Computed values

[SevenNet-0 (machine-learned potential)] Ag2Al6Ga (C2/m, no. 12), point defect O(i)[0], 27-atom simulation cell, with respect to the elemental phases: formation enthalpy = -3.23 eV
[HSE06] As4HfPd4Zr2 (P1, no. 1), point defect Pd(Zr)[0] (5-fold site), 33-atom simulation cell, with respect to the elemental phases (remark: doubtful: it includes the strain energy of another functional's geometry): formation enthalpy = 2.95 eV
[PET-OMat-S (machine-learned potential)] HfSi2Ti2 (P4/mbm, no. 127), point defect Hf(Ti)[0], 30-atom simulation cell, with respect to the elemental phases: formation enthalpy = 0.05 eV
[PBEsol] Ga2HfTi3 (Pmc21, no. 26), point defect Ti(i)[0], 24-atom simulation cell, with respect to the elemental phases: formation enthalpy = 1.95 eV
[WC] Cd5S3Se3Zn (R3, no. 146), point defect Vac(Cd)[0] (site 1 of 3), 24-atom simulation cell, with respect to the elemental phases (remark: doubtful: it includes the strain energy of another functional's geometry): formation enthalpy = 3.35 eV
[GFN1-xTB (tight binding)] elemental rhodium (Fm-3m, no. 225), point defect Vac(Rh)[0], 27-atom simulation cell, with respect to the elemental phases: formation enthalpy = 0.83 eV; vs lab value: Rh (Fm-3m): vacancy formation energy = 1.9 eV (from non-linear high-temperature specific heat, modulation calorimetry)
[LDA] AlCu2Y3 (P4/mmm, no. 123), point defect Vac(Y)[0] (14-fold site), 24-atom simulation cell, with respect to the elemental phases (remark: doubtful: it includes the strain energy of another functional's geometry): formation enthalpy = 2.15 eV
[HSE06] SrLaPt2P2 (P-3m1), neutral Pt vacancy, 24-atom cell, from the pure elements (remark: doubtful: it includes the strain energy of another functional's geometry): formation enthalpy = 1.74 eV
[r2SCAN] Pd12W (Im-3, no. 204), point defect W(Pd)[0], W-rich environment, 26 atoms per supercell: formation enthalpy = 0.30 eV
[rev-vdW-DF2] BaMg6Sn2 (P4/mmm, no. 123), point defect Sn(Mg)[0] (14-fold site), 36-atom simulation cell, with respect to the elemental phases (remark: doubtful: it includes the strain energy of another functional's geometry): formation enthalpy = -0.21 eV
[r2SCAN] AlCa2Ge3Zn4 (P-4m2, no. 115), point defect Ge(Al)[0], 40-atom simulation cell, with respect to the elemental phases: formation enthalpy = 0.18 eV
[r2SCAN] Ba3PbSn2O9 (P-3m1), neutral Sn vacancy, 30-atom cell, from the pure elements: formation enthalpy = 12.30 eV
[PBEsol] Cd7Se5Te3Zn (P3m1, no. 156), point defect Vac(Cd)[0] (site 5 of 7), 48-atom simulation cell, with respect to the elemental phases: formation enthalpy = 2.72 eV
[PET-MAD-S 1.6 (machine-learned potential)] Cu3SiY2 (Fmmm, no. 69), point defect Vac(Cu)[0] (site 1 of 2), 36-atom simulation cell, with respect to the elemental phases: formation enthalpy = 0.90 eV
[MS-PBEl] CdZn2Te3 (C2221), neutral Zn vacancy (site 2 of 2), 24-atom cell, from the pure elements (remark: doubtful: it includes the strain energy of another functional's geometry): formation enthalpy = 2.39 eV
[TM] GeNi4Si (P4mm, no. 99), point defect Vac(Si)[0], 24-atom simulation cell, with respect to the elemental phases (remark: doubtful: it includes the strain energy of another functional's geometry): formation enthalpy = 3.69 eV